{"formula": "Cd4SSeTe2", "sg": "I-42m", "xc": "GGA-PBEsol", "electron effective mass [m_0]": 0.05}